Cd3SeS2 [Cmc21]; QSGW; calculated band gap Eg 2.77 eV
BaReO3 (11-22) surface [P63/mmc]; DFT (r2SCAN); ionization energy 3.59 eV
Cu2NiWO5 [P-1]; r²SCAN+U; calculated band gap Eg 1.14 eV
PdNbO4 [P2/c]; DFT (r2SCAN) (remark: the magnetic order is undecided); largest atomic magnetic moment 0.35 Bohr magnetons; saturation magnetic polarisation Js 0.00 T; magnitude of the spin polarisation of the Fermi-level density of states 0.00 %; energy of the lowest non-ferromagnetic order relative to the ferromagnetic state -2 meV per magnetic atom